Si0.5Ge0.5(100)-(2×1), with one Cl on each dimer atom, Si atom (in SiH3; bonded to 3 H, and to Cl of the surface) of reacted Si2H6 (split into ClH3Si (with Cl from the slab, with no bond to the surface) and SiH3 (on Ge)), coverage 0.82 per nm² by PBEsol ΔSCF on r2SCAN+rVV10 geometries (remark: not checked against measurements; one random arrangement of the alloy; other products may be lower) → core-level Si 2p3/2 binding-energy shift (relative to Si bonded to 3 H and Si in gaseous Si2H6) 0.13 eV
hydroxylated anatase TiO2(001) surface (4.7 terminal OH/nm²), Si atom (in ClH2Si; bonded to 2 H and Cl, and to O of the surface) of the adsorbed product of the step O-H* + SiH2Cl2 → O-SiH2Cl* + HCl, 0.78 nm⁻² coverage by r2SCAN ΔSCF on r2SCAN+rVV10 geometries (remark: not checked against measurements; the real surface's full reconstruction is left out; the product may have lower forms) → core-level Si 2p3/2 binding-energy shift (relative to Si bonded to 2 H and 2 Cl in gaseous SiH2Cl2) -1.53 eV, initial-state part of the Si 2p3/2 shift (relative to Si bonded to 2 H and 2 Cl in gaseous SiH2Cl2) -0.42 eV, final-state (screening) part of the Si 2p3/2 shift (relative to Si bonded to 2 H and 2 Cl in gaseous SiH2Cl2) -1.11 eV